Simulation summary

compound  case  method  remark  ΔE‡ relative to the separated reactants [eV]  E_a from the adsorbed state [eV]
methylated amorphous SiO₂ as a model for SiOCH, with 2.8 Si–CH₃ nm⁻² and 1.4 OH nm⁻²  reaction [C4H7O2]* + Ru(EtCp)2 → EtCp* + [C4H7O2]Ru(EtCp) (Ru(EtCp)2 = bis(ethylcyclopentadienyl)ruthenium) at a full inhibitor layer of butanoic acid (bound by nPrCOOH + OH* → C4H7O2* + H2O; 0.7 per nm²), lateral cell area: 1.45 nm²  r2SCAN+rVV10  not checked against measurements; a higher saddle may lie on the way; from a constrained structure, not a true saddle; one patch of a glass that a learned potential made; the slab may have a lower form  2.33  3.02